Simulation summary

[RPBE//r²SCAN+rVV10] H/Si(001)-(2×1), H-covered everywhere but the reaction site, reaction PH2* + H* → PH* + H2(g) (elimination from an adsorbed fragment; the group's H leaves with the other site's H) at the two atoms of one dimer (Ge-PH2 and Ge-H), 2.36 nm² surface cell (remark: not checked against measurements; a spin crossing wasn't calculated; the path's product lies well above the lowest): energy barrier of the reverse surface reaction, from adsorbed products = 0.05 eV
[HISS] an As dangling bond (backed by one As, one Ga and one In) near the interface of Al2O3 on As-terminated In0.5Ga0.5As(001), 1.3 Å into the In0.5Ga0.5As from interface 1, the upper As-terminated (001) face of In0.5Ga0.5As against Al2O3, total charge +1, reaction: As-H + H on an anion → bare As + H2 (remark: one path at one site in one model; a lower spin state wasn't relaxed; not checked against measurements): reverse activation energy = 1.41 eV
[HSE06-D3(BJ)//r²SCAN+rVV10] H/Ge(001)-(2×1), H-covered everywhere but the reaction site, reaction SiH2Cl* + H* → SiH2* + HCl(g) (elimination from an adsorbed fragment; the group's Cl leaves with the other site's H) at neighbouring atoms of two dimers in one row (Ge-SiH2Cl and Ge-H), 2.56 nm² surface cell (remark: not checked against measurements; the path's product lies well above the lowest): energy barrier of the reverse surface reaction, from adsorbed products = 0.06 eV, E_a,overall incl. desorption (largest energy increase from any state to a later one) = 2.99 eV
[HSE06-D3(BJ)//r²SCAN+rVV10 with a ωB97M-V cluster correction] (101) surface of α-cristobalite SiO2 with a single-silanol density of 4.9 nm⁻², etch step (*O)Si(CH3)3 + HF(g) + NH3(g) → *OH + NH3(g) + SiF(CH3)3(g) (HF breaking the last Si-O back bond, with NH3 as the proton's relay), 1.63 nm² surface cell (remark: r2SCAN+rVV10 missed its lab check on barriers; a higher saddle may lie on the way; a lower path may exist; other bonds change too; the saddle covers only a later part of the step; the saddle covers only part of the step): backward activation energy E_a,b (adsorbed products as reference) = 0.90 eV
[r²SCAN+rVV10] HfO2(-111) (monoclinic phase, bare surface), etch step PF3(g) → F (on 1 Hf) + PF2 (on 2 Hf and 1 O) (PF3 breaking its P-F bond), 1.31 nm² surface cell (remark: not checked against measurements; the path starts from an adduct; the saddle covers only a later part of the step; the saddle covers only part of the step): reverse activation energy = 0.06 eV
[rev-vdW-DF2//r²SCAN+rVV10] clean strained Si(001)-(2×1), ε_∥ = +3.0%, reaction Ga (adatom) + Si (top layer) → Ga (top layer) + Si (adatom) (an adatom's exchange into the top layer), 2.51 nm² surface cell (remark: not checked against measurements; a bare dimer is flat rather than buckled in some state; its electronic state is in doubt; on this stretched face a flat dimer may be lower): reverse activation energy = 1.20 eV
[ωB97M-V//r²SCAN+rVV10] GaN(0001), with three Cl for every four top Ga atoms, etch step *GaCl + *N + HF(g) + H2O(g) → *GaCl-F + *N-H + H2O(g) (HF splitting its H-F bond over GaCl and N, with H2O as the proton's relay), at a site where one N atom starts bonded to Ga at 1.93, Ga at 1.94, Ga at 1.95, Ga at 1.98 Å, 1.05 nm² cell (remark: not checked against measurements; a higher saddle may lie on the way; other bonds change too; the polar slab has an unscreened field; the product isn't quite the equation's; the saddle covers only a later part of the step; the saddle covers only part of the step): transition-state energy relative to the adsorbed products = 1.00 eV
[RPBE] Ge dangling bond backed by two Si and one Ge near the interface of SiO2 on relaxed Si0.5Ge0.5(001), 0.5 Å into the Si0.5Ge0.5 from interface 2, total charge 0, reaction: Ge• + H2 → Ge-H + H (remark: one path at one site in one model; the released atom ends up bonded, not free; the same calculation in HSE06 missed its lab check): reverse activation energy = 0.75 eV
[r²SCAN+rVV10] non-defect Si-O bond near the interface of a-SiO2 covered by a-HfO2, 1.3 Å into the amorphous SiO2 from interface 1, total charge 0, reaction: Si-O + H2 → Si-H + H-O (remark: one path at one site in one model; the products have a lower arrangement; not checked against measurements): reverse activation energy = 0.93 eV, reaction energy = 3.00 eV
[RPBE] an O vacancy near the interface of HfO2/SiO2 on Si0.75Ge0.25(001) strained to Si, 0.7 Å into the amorphous SiO2 from interface 1, the upper (001) face of Si0.75Ge0.25 against SiO2, total charge 0, reaction: Si-Si + H2 → Si-H + H-Si (remark: one path at one site in one model; not checked against measurements): reverse activation energy = 2.23 eV
[HSE06-D3(BJ)//r²SCAN+rVV10] Si(111) with one H bonded to every outermost Si atom, etch step (*Si)SiBr3 + HF(g) + H2O(g) → *SiH + H2O(g) + SiBr3F(g) (HF breaking the last Si-Si back bond, with H2O as the proton's relay), 1.15 nm² surface cell (remark: r2SCAN+rVV10 missed its lab check on barriers; a higher saddle may lie on the way; the saddle covers only a later part of the step; the saddle covers only part of the step): transition-state energy relative to the adsorbed products = 2.42 eV
[RPBE//r²SCAN+rVV10] slab of AlN(10-10) with one NH2 adsorbed at each top-layer Al site and one H at each top-layer N site, etch step *Al + *NH2 + HF(g) + HF(g) → *Al-F + HF(g) + NH3(g) (HF turning NH2 into NH3, with a second HF as the proton's relay), 0.93 nm² surface cell (remark: not checked against measurements; a higher saddle may lie on the way; the saddle covers only a later part of the step; the saddle covers only part of the step): backward activation energy E_a,b (adsorbed products as reference) = 0.05 eV